First-principles data

When Be4As2Te (space group No. 119) is calculated with diffusion Monte Carlo on cohesion (with LDA's fixed nodes), the DMC cohesive energy is 3.34 eV/atom.